Simulation summary

When the reaction Ru(PhEt)(chd)* → Ru(chd)* + PhEt* on Ru(0001) precovered with 3.8 NH per nm² (1.59 nm² cell, PhEt: ethylbenzene, chd: 1,3-cyclohexadiene) is calculated with rev-vdW-DF2, the ruthenium-carbon distance in the activated complex (bond being broken) is 2.24 angstrom, the imaginary frequency of the transition state (magnitude, rigid slab) is 50 cm⁻¹, the q_Bader(ads) at the TS is -0.41 e and the change in forward activation energy on including zero-point energy is -0.09 eV.